Computed values

r2SCAN run on Ti6IrPd5 in Immm finished: DOS(EF) (with SOC) = 0.75 per eV per atom
r2SCAN run on monoclinic La6Pt2C in P2_1/c, no. 14 finished: DOS(EF) (with SOC) = 0.96 per eV per atom, binding energy per atom relative to free atoms (SOC included) = 5.22 eV per atom
r2SCAN run on trigonal Ba3CaSb2O6 in P-3m1, no. 164 finished: DOS(EF) (with SOC) = 0.26 per eV per atom
r2SCAN run on orthorhombic Ni8Sn2Ge in Immm, no. 71 finished: DOS(EF) (with SOC) = 0.57 per eV per atom